DFT results

crystal, symmetry, system, method, "shortest Nb–Si bond length, q = +1 [Å]", "off-center distance of the Nb dopant, charge state +1 [Å]", "shortest Nb–Si bond length, q = 0 [Å]", "off-center distance of the Nb dopant, charge state 0 [Å]", "shortest Nb–Si bond length, q = -1 [Å]", "off-center distance of the Nb dopant, charge state -1 [Å]"
ordered Ge₀.₂₅Si₀.₇₅, P-4m2, "Nb-for-Ge substitution, ordered phase of the alloy", HSE, 2.45, 0.88, 2.46, 0.57, 2.49, 0.03
zinc blende Ge₀.₅Si₀.₅, F-43m, Nb-for-Ge substitution, HSE, 2.46, 0.87, 2.47, 0.30, 2.45, 0.13